First-principles data

iPrOH adsorbed on fluorinated bixbyite In2O3(111), with 3.4 bridging F per nm², coverage 0.56 per nm², intact / r2SCAN+rVV10 / Q_Bader(adsorbate), net: 0.06 e / vacuum energy level shift on adsorption: -0.44 eV
otherwise clean GaAs(111)A-2×2, reaction PH3(g) + Cl* → PH2* + HCl(g) (exchange with a surface group; the molecule's H atom bonds to the surface group's Cl atom, and the rest of the molecule stays on the surface) at a surface Ga atom, next to an H-covered As atom, in-plane cell area 1.66 nm² / r2SCAN+rVV10 (remark: the saddle may be that of another motion) / d(H–Cl) at the TS (bond formed): 1.31 Å / d(P–H) at the TS (bond cleaved): 2.94 Å / d(Ga–Cl) at the TS (bond cleaved): 2.75 Å / lower bound on ν_imag at the transition state: 192 cm⁻¹
antiferrodistortive SrTiO₃, complex of a substitutional F impurity at the O site and a substitutional Mg impurity at the Ti site, charge -1, on the O site with 2 Ti at 1.96 Å and 4 Sr at 2.76 Å, atom: F with 1 Mg at 2.00 Å, 1 Ti at 2.12 Å and 4 Sr at 2.60 to 2.95 Å, part of the defect / PBEsol ΔSCF on r2SCAN geometries (remark: such values missed their lab check, which had only other elements) / F 1s BE shift referenced to the fluorine-on-oxygen defect with charge +1: -0.02 eV
gaseous Ru(PhEt)(cod), name: (1,5-cyclooctadiene)(ethylbenzene)ruthenium / G0W0@ωB97X-D3(BJ)//ωB97X-D3(BJ) (remark: not checked against measurements) / BE of occupied level 19 (levels counted from the highest, degeneracies grouped): 15.7 eV / BE of occupied level 20 (levels counted from the highest, degeneracies grouped): 15.8 eV / BE of occupied level 21 (levels counted from the highest, degeneracies grouped): 16.4 eV / BE of occupied level 22 (levels counted from the highest, degeneracies grouped): 17.3 eV / BE of occupied level 23 (levels counted from the highest, degeneracies grouped): 17.5 eV / BE of occupied level 24 (levels counted from the highest, degeneracies grouped): 18.7 eV